When a substrate-free layer, 0.67 nm thick, parallel to the (112) plane of tantalum arsenide (space group I4_1md, #109) (6 atomic layers, unlike faces with the top one Ta-terminated) is calculated with r2SCAN (remark: magnetic here, unlike the bulk, perhaps spuriously; functionals differ widely on its moments), the largest atomic magnetic moment is 0.47 μB, the lowest atomic magnetic moment (negative if opposed to the largest) is -0.45 μB and the net sum of the atomic magnetic moments (per 12-atom cell) is 0.10 μB.
We ran PBEsol on rescaled r2SCAN geometries on a freestanding nanowire (growth direction [0001], diameter 0.48 nm) of vanadium disilicide (space group P6_222, #180) (9 atoms per repeat, as V3Si6) (remark: partly reconstructed from the ideal cut; functionals differ widely on its moments) and found that its largest atomic magnetic moment is 0.05 μB, its lowest atomic magnetic moment (negative if opposed to the largest) is 0.00 μB and its net sum of the atomic magnetic moments (per 9-atom cell) is 0.12 μB.
We ran RPBE on rescaled r2SCAN geometries on a substrate-free layer, 0.46 nm thick, parallel to the (111) plane of titanium aluminide (space group P4/mmm, #123) (indices of the four-atom cell, 2 atomic layers) (remark: a lower magnetic state may have been missed) and found that its largest atomic magnetic moment is 0.95 μB, its lowest atomic magnetic moment (negative if opposed to the largest) is 0.00 μB and its net sum of the atomic magnetic moments (per 4-atom cell) is 1.90 μB.
We ran PBEsol on rescaled r2SCAN geometries on a free-standing 0.44 nm diameter [10-10] nanowire of MoP (space group P-6m2) (6 atoms per repeat, as Mo3P3) (remark: partly reconstructed from the ideal cut) and found that its largest atomic magnetic moment is 0.38 μB, its lowest atomic magnetic moment (negative if opposed to the largest) is -0.02 μB and its net sum of the atomic magnetic moments (per 6-atom cell) is 0.71 μB.
When a freestanding nanowire (growth direction [100], diameter 0.42 nm) of titanium monosilicide (space group Pnma, #62) (6 atoms per repeat, as Ti3Si3) is calculated with PBEsol on rescaled r2SCAN geometries (remark: partly reconstructed from the ideal cut), the largest atomic magnetic moment is 0.76 μB, the lowest atomic magnetic moment (negative if opposed to the largest) is -0.04 μB and the net sum of the atomic magnetic moments (per 6-atom cell) is 1.65 μB.
When a substrate-free layer, 0.21 nm thick, parallel to the (100) plane of titanium nitride (space group Fm-3m, #225) (1 atomic layer) is calculated with r2SCAN (remark: magnetic here, unlike the bulk, perhaps spuriously; another spin state competes), the largest atomic magnetic moment is 0.80 μB, the lowest atomic magnetic moment (negative if opposed to the largest) is -0.09 μB and the net sum of the atomic magnetic moments (per 2-atom cell) is 0.71 μB.
When cleavage on the (111) plane of Co (space group Fm-3m) (cut between atomic planes 2.00 Å apart) is calculated with PBEsol, the largest atomic magnetic moment (at a rigid opening of 0.15 Å) is 1.70 μB, the largest atomic magnetic moment (at a rigid opening of 0.3 Å) is 1.72 μB, the largest atomic magnetic moment (at a rigid opening of 0.45 Å) is 1.75 μB, the largest atomic magnetic moment (at a rigid opening of 0.55 Å) is 1.76 μB, the largest atomic magnetic moment (at a rigid opening of 0.6 Å) is 1.76 μB and the largest atomic magnetic moment (at a rigid opening of 0.8 Å) is 1.77 μB.
We ran RPBE on rescaled r2SCAN geometries on a substrate-free layer, 1.18 nm thick, parallel to the (001) plane of niobium arsenide (space group I4_1md, #109) (8 atomic layers, unlike faces with the top one Nb-terminated, with 8.3 H atoms/nm² adsorbed in an ordered layer on the top face) (remark: functionals differ widely on its moments) and found that its largest atomic magnetic moment is 0.00 μB.